DFT results

| Crystal | Space group | Theory | Formation energy [eV per atom] |
|---|---|---|---|
| NaLi2PBr6 | R-3 | HSE | -1.12 |
| ordered MnFe$_{2}$Al$_{0.5}$In$_{2.5}$ | I4/mmm | MACE-MPA-0 (machine-learned potential) | 0.19 |